DFT results

Task: estimate the r2SCAN result for Nb2TaTiW4 (C2/m, No. 12).
Answer: volume 16.6 Å³ per atom

Q: What does rev-vdW-DF2 give for Cd2MgPd3Zn2 (Immm, No. 71)?
A: The calculated band gap is 0.00 eV.